Computed values

r2SCAN+rVV10 run on Pca2₁ ZrO2 with La on 6.25% and Nb on 6.25% of the cation sites, film orientation (001), biaxial strain 0%, one Zr28La2Nb2O64 SQS, switching path: uniform, via Pbcm, oxygen through the cation planes finished: mean travel of the anions relative to the cations = 0.725 Å, effective charge of an anion over its travel = -2.01 e
G0W0@ωB97X-D3(BJ)//ωB97X-D3(BJ) run on gaseous Si(OSiH3), name: (siloxo)silicon (remark: not checked against measurements) finished: binding energy of occupied level 1 (counted from the highest, with levels of like energy grouped) = 6.9 eV, binding energy of occupied level 2 (counted from the highest, with levels of like energy grouped) = 11.2 eV, binding energy of occupied level 3 (counted from the highest, with levels of like energy grouped) = 12.0 eV, binding energy of occupied level 4 (counted from the highest, with levels of like energy grouped) = 12.3 eV, binding energy of occupied level 5 (counted from the highest, with levels of like energy grouped) = 12.4 eV, binding energy of occupied level 6 (counted from the highest, with levels of like energy grouped) = 12.7 eV
HSE run on LiNbO3-type lithium metatantalate, Sc substituting for Ta (remark: less sure for a partly filled d or f shell; the host's gap is unsure) finished: transition level above valence band (+3/+1) = 1.14 eV, transition level below conduction band (+3/+1) = 4.28 eV
r²SCAN run on amorphous In-Zn oxide (In:Zn = 1:2), O atom (bonded to 1 In and 3 Zn; 3.65 Å from the defect) at an O vacancy (charge 0; the missing O was bonded to 5 Zn; nearest metals Zn at 1.7 Å, Zn at 1.8 Å, Zn at 2.0 Å, Zn at 2.1 Å and Zn at 2.5 Å) (remark: such values missed their lab check; a learned potential made the glass; it may ionize in a larger cell) finished: quadrupole coupling C_Q of ¹⁷O = -1.11 MHz, field-gradient asymmetry η = 0.12